Calculated properties

PET-MAD-S 1.6 (machine-learned potential) predicts that AuCu2VSe4 (No. 111) has an elastic constant C44 of 13.81 GPa, a Poisson's ratio (Hill average) of 0.272, a longitudinal speed of sound in a polycrystal of 3.174 km/s, a transverse speed of sound in a polycrystal of 1.777 km/s and an elastic Debye temperature of 206.6 K.